compound & symmetry & theory & result \\
\hline
CaRuPF & P4/nmm, #129 & DFT-r2SCAN & absorption of a small sphere in water (400 to 700 nm) 14 μm²/μm³; absorption of a small sphere in water (700 to 1350 nm) 3.8 μm²/μm³ \\
Ce₂YbPdPt₂Sn₃ & Amm2, #38 & DFT-r2SCAN & sizes of spin moments (with spin-orbit coupling, Ce) 0.87 μB; sizes of spin moments (with spin-orbit coupling, Yb) 0.16 μB \\
Ba₂Pd₃Ag & R-3m, #166 & DFT-r2SCAN & mean Bader charge (Ba) 1.14 e; mean Bader charge (Pd) -0.65 e; mean Bader charge (Ag) -0.33 e \\
AgAl & P21/m & DFT-r2SCAN & electrons per atom (filled shells, Ag 4d) 9.7; band centre from the Fermi level (filled shells, Ag 4d) -5.85 eV; electrons per atom (filled shells, Al 3p) 2.4; band centre from the Fermi level (filled shells, Al 3p) -3.97 eV \\
C₂₆H₃₄N₂O₄S₄ & P-1, #2 & r²SCAN+rVV10 & electrons per atom (filled shells, C 2p) 2.8; band centre from the valence band top (filled shells, C 2p) -5.64 eV; electrons per atom (filled shells, H 1s) 0.7; band centre from the valence band top (filled shells, H 1s) -5.84 eV; electrons per atom (filled shells, O 2p) 4.3; band centre from the valence band top (filled shells, O 2p) -4.75 eV \\
CoNi₁₄Cu & Amm2, #38 & DFT-r2SCAN & calculated band gap 0.0 eV \\
FrAmCl₆ & R-3m, #166 & r²SCAN+rVV10 & nearest neighbours (Am–Cl) 2.52 Å; nearest neighbours (Fr–Cl) 3.66 Å \\
Na3Tl3SnO8 & R-3m & DFT-r2SCAN & mean electron effective mass 0.30 m_e \\